Calculated properties

Crystal  Space group  Case  Functional  Remark  Result
thermal ALD of CoSi on Co/Si-terminated CoSi(100) from Co(iPr-amd)2, then SiH3Cl  -  doses: 10 Pa for 2 s then 100 Pa for 10 s, with 5 s purges, iPr-amd: N,N'-diisopropylacetamidinate  a mean-field microkinetic model on rev-vdW-DF2 (worse than guessing on published processes)  this model missed its lab check; growth from the precursor alone may be false; the precursor already loosens a ligand as it lands; the model has no sink for the precursor's carbon, so any that stays limits growth; some by-products' volatility is assumed; no growth of CoSi, with solid Si3N4 favoured; that may be false, as this functional puts deposition too far uphill  net Co growth per cycle (200 °C) 0.00 atoms/nm²; net Si growth per cycle (200 °C) 0.00 atoms/nm²
SiO2 on Si(001) under 1.5% biaxial tension  -  Si atom (bonded to 4 Si at 2.36 to 2.63 Å; 2.1 Å from the defect's centre; 3.4 Å into the Si from the interface) at a Si vacancy (charge -1; spin moment 1 μB; 2.1 Å into the Si from the interface) in a stack  PBEsol ΔSCF on HSE06 geometries  atoms' shifts narrowly missed their lab check; one small model of the interface; the mean of any spin-split line; atoms move off their sites; the frozen core made Si's shifts 12% too large in test molecules  core-level Si 2p binding-energy shift (relative to the mean line inside the Si without the defect) -0.74 eV
4H-SiC  P63mc  Al on Si's site next to a vacancy of C, 4H polytype, charge -1, on the C site with 4 Si at 1.88 to 1.90 Å and the Si site with 4 C at 1.88 to 1.89 Å, atom: C with 3 Si at 1.84 to 1.86 Å and 1 Al at 1.97 Å, 2.0 Å from the defect  r²SCAN  the ground state's spin is unsure; the vacancy's electrons may be shared out unevenly  Bader charge of C (ground state) -2.77 e; change in the Bader charge of C (from the perfect crystal) -0.04 e
amorphous In-Ga-O with In:Ga = 1:2  -  Ga atom (with a share of the trapped electrons; neighbours O at 1.87, 1.95 and 1.97 Å; nearest metal Ga at 2.42 Å; 1.6 Å from the defect) at an O vacancy (charge 0; the missing O was bonded to 3 Ga; nearest metals Ga at 1.4 Å, Ga at 1.6 Å, Ga at 2.3 Å, In at 3.2 Å and In at 3.7 Å)  LAK ΔSCF on r2SCAN geometries  not checked against measurements; a learned potential made the glass; includes a lasting rearrangement of the glass  core-level Ga 2p binding-energy shift (relative to its element's mean in the defect-free film) -0.18 eV
clean monoclinic HfO<sub>2</sub>(001) surface  -  Cl atom (bonded to Hf, and to Hf of the surface; one of 2 alike) of intact adsorbed HfCl4, at a coverage of 0.95/nm²  HSE06 ΔSCF on r2SCAN+rVV10 geometries  not checked against measurements; the surface is metastable, as it has a lower form; partly dissociated, with a bond stretched by over 18%; a bond of the surface opens  core-level Cl 2p3/2 binding-energy shift (relative to Cl bonded to Hf in gaseous HfCl4) -1.94 eV
zircon (ZrSiO<sub>4</sub>)  -  Ru<sub>Zr</sub> defect  DD-RSH-CAM  -  distance from the Ru atom to its nearest neighbour, O (charge +2) 1.92 Å; displacement of the Ru atom from the lattice site (charge +2) 0.17 Å; distance from the Ru atom to its nearest neighbour, O (charge +1) 1.94 Å; displacement of the Ru atom from the lattice site (charge +1) 0.36 Å; distance from the Ru atom to its nearest neighbour, O (charge 0) 2.01 Å; displacement of the Ru atom from the lattice site (charge 0) 0.09 Å
dissociation of adsorbed CHOH into COH* and H* on Al-terminated ZrAl<sub>3</sub>(110) (D0₂₃ structure)  -  -  harmonic transition-state theory on optB88-vdW//rev-vdW-DF2  the same calculation in rev-vdW-DF2 missed its lab check on barriers  log10 of the forward rate constant in s⁻¹ (200 °C) 1.9; log10 of the forward rate constant in s⁻¹ (300 °C) 3.8; log10 of the forward rate constant in s⁻¹ (400 °C) 5.1; log10 of the backward rate constant in s⁻¹ (300 °C, per site at unit coverages) 7.6
otherwise clean Si(111)-2×2 with adatoms  -  band of the Si-H stretch of SiH bonded to four Si (one mode per cell) at the reacting site before the step H* + H* → H2(g) (at an adatom and the nearest rest atom (Si-H and Ge-H)), simulation cell of 1.5 nm²  r2SCAN+rVV10  -  mean length of the stretching bonds 1.497 Å; Cartesian force constant between the bond's two atoms (along the bond) 15.9 eV/Å²
Au on Si's site with added H near the interface of Si4O5N2 on Si(001)  -  3.4 Å into the Si from interface 1  TASK  one site in one model; shallow levels aren't counted  stable charge with the Fermi level at the VBM of Si 0.00 e; stable charge with the Fermi level at the CBM of Si -1 e
Ni<sub>2</sub>Al<sub>3</sub>  No. 164  freestanding nanowire (growth direction [2-1-10], diameter 0.85 nm), 17 atoms/cell, cell formula Al<sub>10</sub>Ni<sub>7</sub>  RPBE on rescaled r2SCAN geometries  not checked against measurements  excess energy over the bulk crystal (0 K, surplus atoms referred to Ni metal) 0.731 eV/atom; excess energy per nominal surface area (0 K, surplus atoms referred to Ni metal) 1.79 J/m²
polar o-phase of ZrO<sub>2</sub> (Pca2₁)  -  +2% biaxial strain relative to the polar phase's (011) plane, lowest-energy orientation for this phase  r2SCAN+rVV10  -  effective coordination number of Zr 6.6; mean bond length of Zr 2.154 Å; effective coordination number of O 3.3; mean bond length of O 2.154 Å
bixbyite indium(III) oxide  No. 206  Be<sub>In</sub> defect, charge 0, spin 1/2, on the In site with 6 O at a mean 2.19 Å, about C1 symmetry, nucleus: In with 6 O at 2.18 to 2.20 Å, 3.7 Å from the atom with the most spin  HSE  a lower, rearranged state exists; the isotropic part lacks core polarization  principal ¹¹⁵In hyperfine value (smallest in size) -12.9 MHz; principal ¹¹⁵In hyperfine value (middle in size) -13.1 MHz; principal ¹¹⁵In hyperfine value (largest in size) -14.2 MHz
adsorbed COOH on Ru(0001) bearing 1.3 preadsorbed 2,3-dimethylbutadiene (dmbd) molecules per nm²  -  1.59 nm² cell, dmbd: 2,3-dimethylbutadiene  r2SCAN+rVV10//rev-vdW-DF2  the same calculation in rev-vdW-DF2 missed its lab check on clean surfaces; the clean surface's cell may differ in width  change in adsorption energy from the clean surface (positive if weaker) -0.26 eV
amorphous Ga-Zn oxide (Ga:Zn = 2:1)  -  Ga atom (neighbours O at 1.86, 1.90 and 1.90 Å; H at 1.55 Å; nearest metal Ga at 2.77 Å; 1.55 Å from the defect) at interstitial H (charge -1; as H on metal; nearest metals Ga at 1.5 Å, Zn at 2.4 Å, Ga at 2.5 Å, Ga at 2.9 Å and Ga at 3.3 Å)  HSE06 ΔSCF on r2SCAN geometries  not checked against measurements; a learned potential made the glass; usually not the lowest form at this charge; without the cell's charged background, about 0.2 eV higher per unit of positive charge  core-level Ga 2p binding-energy shift (relative to its element's mean in the defect-free film) -0.10 eV
the gas-phase protolysis SiHCl3 + CH3SH → SiCl3SCH3 + H2  -  -  ωB97X-D3(BJ)  -  H-H distance (new bond in the second product) 0.76 Å; H-H Mayer bond order (new bond in the second product) 1.00
W(100) slab with a single Ir-for-W substitution at 3.1 Å depth  -  -  BEEF-vdW on rescaled rev-vdW-DF2 geometries  the same calculation in rev-vdW-DF2 missed its lab check on pure metals  substitution energy (Ir taken from solid Ir, W returned to solid W) 0.95 eV; segregation energy (from the like site 4.6 Å deep, negative if this site is favored) 0.43 eV
Ca-Zr co-doped wurtzite AlN with 16.7% Ca and 16.7% Zr on the cation sites  -  (0001) thin film, in-plane biaxial strain -1%, one Al<sub>32</sub>Ca<sub>8</sub>Zr<sub>8</sub>N<sub>48</sub> quasirandom supercell, homogeneous ferroelectric switching along the path through the planar h-BN-like configuration  GGA-PBEsol  the same calculation in r2SCAN+rVV10 missed its lab check; real films switch at far lower fields  intrinsic coercive field from the path's steepest slope (forward) 28.1 MV/cm; intrinsic coercive field from the path's steepest slope (backward) 28.4 MV/cm
InAlP<sub>2</sub> (P-4m2) with 6.25% of the P sites occupied by C (1.4×10²¹ cm⁻³)  -  ordered alloy, periodic dopants in charge state q = 0, undoped lattice parameters from r2SCAN, w/o SOC  TASK on r2SCAN geometries  the same calculation in HSE06 missed its lab check  optical effective mass of the holes 0.701 m_e; unscreened plasma energy 1.64 eV
outward diffusion of P at the Rh(111) surface  -  1.8 P atoms/nm², from its most stable site 2.15 to 4.3 Å deep to that on the surface  BEEF-vdW + harmonic transition-state theory on rescaled rev-vdW-DF2 geometries and vibrations  not checked against measurements; the saddle leads to a state with a displaced host atom  log10 of the rate constant in s⁻¹ (200 °C) 5.4; log10 of the rate constant in s⁻¹ (300 °C) 6.8; log10 of the rate constant in s⁻¹ (400 °C) 7.7
reaction Al(C2H5)2(acac)* → Al(C2H5)2* + acac* on Al/Cu-terminated θ-CuAl2(101)  -  acac: acetylacetonate  harmonic transition-state theory on optB88-vdW//rev-vdW-DF2  the same calculation in rev-vdW-DF2 missed its lab check on barriers; the barrier may be far too high, as the path may not begin at the reactant's lowest pose; DFT didn't follow the whole path  log10 of the forward rate constant in s⁻¹ (200 °C) 6.1; log10 of the forward rate constant in s⁻¹ (300 °C) 7.5; log10 of the forward rate constant in s⁻¹ (400 °C) 8.5; log10 of the backward rate constant in s⁻¹ (300 °C, per site at unit coverages) 7.8; log10 of the reaction probability per collision from the gas (300 °C) -1.0
CH<sub>3</sub>CHCH<sub>3</sub>* → CH<sub>3</sub>CCH<sub>3</sub>* + H* on the Ni/Si-terminated NiSi(010) surface (lattice parameters b < a < c)  -  -  optB88-vdW//rev-vdW-DF2  not checked against measurements  reaction energy (each species adsorbed separately) 0.00 eV
a-GeSe  -  reaction Ge-Se + CH3OH → Ge-OCH3 + H-Se of one molecule with one Ge-Se bond, at one Ge–Se bond taken as typical, 2.42 Å long and at 93° to the leaving atom's other bond, attacked Ge coordinated to 3 Se and 1 Ge, leaving Se to 2 Ge  r2SCAN+rVV10  a learned potential made the glass; leaves out any barrier to the bond's final parting; a higher saddle may lie on the way  zero-point correction to the transition-state energy (relative to the free gas and the empty glass) -0.10 eV
(0001) surface of GaN with an F : top-Ga ratio of 3 : 4  -  ligand transfer F* + SiCl4 → Cl* + SiFCl3, which hands Cl to a top Ga atom (originally bonded to 3 N and 3 F), cell area 1.40 nm²  ωB97M-V//r2SCAN+rVV10  r2SCAN+rVV10 missed its lab check on barriers; a higher saddle may lie on the way; a lower path may exist; other bonds change too; the polar slab has an unscreened field  activation barrier (from the adsorbed state) 0.15 eV; transition-state energy (relative to the separated reactants) -0.85 eV; reverse barrier (from the adsorbed products) 1.01 eV; overall barrier (largest rise from any state to a later one, desorption included) 1.02 eV
2-atom Zn cluster on the Ir(111) surface  -  prior to any reaction with the substrate  GGA-PBEsol  the same calculation in r2SCAN+rVV10 missed its lab check  energy of the heaped or upright form less the flat-lying form 1.24 eV
SiO<sub>2</sub>(101) (α-cristobalite, 4.9 single silanols/nm²)  -  band of the O-H stretch of weakly hydrogen-bonded OH bonded to Si (the lower in wavenumber of 2 such; one mode per cell) at the reacting site before the step O-H* + Hf(MeCp)2Me(OMe) → O-Hf(MeCp)2Me* + MeOH, simulation cell of 1.6 nm²  GGA-PBEsol  not checked against measurements  infrared intensity (per cell, field normal to the surface) 13 km/mol
a-In–Ga–Zn–O with cation ratio In:Ga:Zn = 3:1:1  -  O atom (of a hydroxyl; neighbours Zn at 2.10 Å (which has 5 O), In at 2.21 Å (4 O), In at 2.30 Å (6 O); H at 0.968 Å; 0.97 Å from the defect) at interstitial H (charge -1; as a hydroxyl; nearest metals Zn at 2.4 Å, Zn at 2.7 Å, In at 2.7 Å, In at 2.9 Å and In at 2.9 Å)  r²SCAN  such values missed their lab check; a learned potential made the glass; metals trap two of the electrons, and in HSE06 such forms are almost never as stable as charge +1; includes a lasting rearrangement of the glass  quadrupole coupling C_Q of ¹⁷O -6.29 MHz; field-gradient asymmetry η 0.27
niobium-doped α-Ga<sub>2</sub>O<sub>3</sub> (R-3c), 3.12% Ga-site substitution, 1.3×10²¹ cm⁻³  -  without spin-orbit coupling, periodic arrangement of neutral dopant atoms, undoped bulk r2SCAN cell dimensions  r²SCAN  the same calculation in HSE06 missed its lab check; dopant states pin the Fermi level, so the carrier count is an estimate  optical effective mass (undoped host with as many electrons in rigid bands) 0.302 m_e; unscreened plasma energy (undoped host with as many electrons in rigid bands) 0.843 eV
inward diffusion of S on N-terminated ε-TaN (10-11)  -  sulfur at 1.2 atoms/nm², surface-to-subsurface, from the lowest-energy surface site to the lowest-energy site 2.15–4.3 Å deep  r2SCAN+rVV10 on rescaled rev-vdW-DF2 geometries  not checked against measurements; the saddle leads to a state with a displaced host atom  overall barrier (without zero-point energy) 10.57 eV
inward diffusion of B at the Si/Ti-terminated C54-TiSi2(131) surface  -  axes a < b < c, 1.4 B atoms/nm², from its most stable site on the surface to that up to 2.15 Å deep  BEEF-vdW + harmonic transition-state theory on rescaled rev-vdW-DF2 geometries and vibrations  not checked against measurements; a lower minimum on the outer side makes the barrier from there higher; the saddle leads to a state with a displaced host atom  log10 of the rate constant in s⁻¹ (200 °C) 8.3; log10 of the rate constant in s⁻¹ (300 °C) 9.1; log10 of the rate constant in s⁻¹ (400 °C) 9.7
precursor complex in the gas-phase ligand metathesis of Rh(CH<sub>2</sub>CHCH<sub>2</sub>)(CO)<sub>2</sub> with Ga(CH<sub>3</sub>)<sub>3</sub> giving Rh(CH<sub>3</sub>)(CO)<sub>2</sub> and Ga(CH<sub>2</sub>CHCH<sub>2</sub>)(CH<sub>3</sub>)<sub>2</sub>  -  2S+1 = 1  ωB97X-D3(BJ)  -  Rh-C distance (bond that the reaction breaks) 2.16 Å; Rh-C Mayer bond order (bond that the reaction breaks) 1.65; Ga-C distance (bond that the reaction breaks) 1.99 Å; Ga-C Mayer bond order (bond that the reaction breaks) 1.03; Rh-C distance (bond that the reaction forms) 3.57 Å; Rh-C Mayer bond order (bond that the reaction forms) 0.00
silicon carbodiimide nitride  No. 41  Cu<sub>C</sub> defect  HSE  -  distance from the Cu atom to its nearest neighbour, N (charge -3) 1.86 Å; displacement of the Cu atom from the lattice site (charge -3) 0.80 Å
w-Al<sub>0.67</sub>Sc<sub>0.33</sub>N:Y with Y at 16.7% of cation sites  -  (0001) thin film, in-plane biaxial strain +1%, one Al<sub>24</sub>Sc<sub>16</sub>Y<sub>8</sub>N<sub>48</sub> quasirandom supercell, homogeneous ferroelectric switching along the path through the planar h-BN-like configuration  r2SCAN+rVV10  -  volume per cation site (at the transition state) 23.53 Å³; c/a ratio (at the transition state) 1.337; calculated band gap (at the transition state) 1.34 eV